Crystal & Symmetry & Case & Theory & Remark & Calculated band gap [eV] & observed \\
\hline
zinc-blende SiGe & F-43m & 1 + 1 superlattice & PBEsol0 & doubtful: differences from other cells or methods may come from unequal k-meshes, smearings or other settings & 1.75 & Si0.5Ge0.5 (alloy, amorphous): optical gap 1.43 eV (film, hydrogenated a-Si,Ge:H, about 50 at.% Ge, magnetron sputtered, Tauc plot) \\
MoTe2 & - & sheet, two layers, parallel, Te over Te & optB86b-vdW & - & 1.08 & - \\